Formula, Case, Theory, Remark, Result
an adlayer of NO on Si/Ti-terminated Ti5Si3(0001), 1.44 nm² cell, optB88-vdW//rev-vdW-DF2, not checked against measurements; the surface itself rearranges; at best metastable in rev-vdW-DF2; the program warned about an electronic state, integral adsorption energy per adsorbate at 8.3 nm⁻² (negative if bound) -2.86 eV
amorphous oxide of Ga and Zn in the atomic ratio 1:2, "O atom (bonded to 4 Zn; 2.93 Å from the defect) at interstitial H (charge -1; as H on metal; nearest metals Zn at 1.6 Å, Zn at 1.6 Å, Ga at 3.0 Å, Zn at 3.5 Å and Zn at 3.6 Å)", HSE06 on r2SCAN geometries, such values missed their lab check; a learned potential made the glass; usually not the lowest form at this charge; includes a lasting rearrangement of the glass, ¹⁷O quadrupole coupling constant (C_Q) -1.57 MHz